A Zn atom (bonded to 4 O; 3.51 Å from the defect) at an O vacancy (charge +2; the missing O was bonded to 1 Ga and 2 Zn; nearest metals Zn at 2.2 Å, Ga at 2.5 Å, Zn at 2.8 Å, Ga at 3.1 Å and Ga at 3.5 Å) in glassy InGaZnO₄ was studied in HSE06 on r2SCAN geometries (remark: such values missed their lab check; a learned potential made the glass), where its quadrupole coupling C_Q of ⁶⁷Zn equals 22.9 MHz.